First-principles data

Formula, Space group, System, Method, Remark, Result
SnSi₄Ge₂C, "Pm, #6", -1% biaxial strain in the (001) plane, HSE06, -, V/N 19 Å3/atom
CaNi₂Si, "P6₃/mmc, #194", -, r2SCAN, -, DOS within ~0.2 eV of EF 0.528 states/eV per atom
CoNi₂Ge₃, "P4/mmm, #123", -, HSE06, -, theoretical Eg 0.0 eV
CaNa2SiSTe3, Cm, -, r2SCAN, -, crystallographic density Dx 3.822 g/cm^3; nearest-neighbor distance averaged over all atoms 2.539 Å; lattice parameter along the a axis 7.506 Å; b-axis lattice constant 11.11 Å; c 6.408 Å; β (conventional cell) 120.6 °
Hf2GeS4Se2, Cm, -, LDA, doubtful: the gap is so narrow that the bands may be inverted, average electron effective mass 0.74 m_0
LaInCN₂O₂, "P3m1, #156", -, PBEsol, doubtful, hole effective mass (harmonic mean over directions) 1.637 m_0
Mg₂BeZnS₄, "R3m, #160", -, PBEsol, without LO-TO splitting, top zone-centre optical mode 619 cm-1
GeSi₇, "P4̄m2, #115", "+4.5% biaxial strain in the (001) plane, other dimensions held", GFN1-xTB (tight binding), -, theoretical min. direct gap 0.436 eV